When Zr3W2 (Fmmm, no. 69) is calculated with DFT (r2SCAN), the unit-cell parameter a is 4.791 Å, the unit-cell parameter b is 4.792 Å, the c is 17.25 Å, the density is 10.76 g/cc, the mean distance to the closest neighbouring atom is 2.853 Å and the mean bond length at the W site for 8-fold coordination is 2.892 Å.
We ran hybrid DFT (HSE06) on sulfur substituting for oxygen (S_O) (site 4 of 4) in Cs2V5O13 (I4mm, no. 107) (on 1 of 26 sublattice sites) and found that its unit-cell parameter a is 8.001 Å, its c is 12.59 Å, its mean distance between the dopant and its 2 nearest neighbours is 2.228 Å and its change in cell volume per atom is 5.486 %.
We ran DFT (r2SCAN) on Mg2NiGa8 (Cmmm) and found that its unit-cell parameter a is 5.842 Å, its unit-cell parameter b is 5.844 Å and its c is 10.81 Å.
We ran DFT (r2SCAN) on hafnium substituting for palladium (Hf_Pd) in CsCl-type PdAl (3.7% Hf-doped) and found that its unit-cell parameter a is 3.064 Å, its mean distance between the dopant and its 8 nearest neighbours is 2.780 Å and its change in cell volume per atom is 1.293 %.
When iron substituting for rhodium (Fe_Rh) in CrRh3 (Pm-3m, no. 221) (on 1 of 24 sublattice sites) is calculated with DFT (r2SCAN) (remark: doubtful), the unit-cell parameter a is 3.786 Å, the mean distance between the dopant and its 12 nearest neighbours is 2.681 Å and the change in cell volume per atom is 0.026 %.
When copper substituting for indium (Cu_In) (site 3 of 3) in In7Te10 (R32, no. 155) (on 1 of 14 sublattice sites) is calculated with hybrid DFT (HSE06), the unit-cell parameter a is 15.48 Å, the c is 18.96 Å, the mean distance between the dopant and its 4 nearest neighbours is 2.664 Å and the change in cell volume per atom is 0.656 %.
When Cl substituting for Te in Ag2Te2Se (P-1) (1 in 14) is calculated with DFT (PBEsol), the unit-cell parameter a is 3.977 Å, the unit-cell parameter b is 4.271 Å, the c is 8.815 Å, the mean distance between the dopant and its 4 nearest neighbours is 2.791 Å and the change in cell volume per atom is -0.628 %.
We ran DFT (r2SCAN) on Ba5Al6 (P-6m2, no. 187) and found that its unit-cell parameter a is 6.072 Å and its c is 11.28 Å.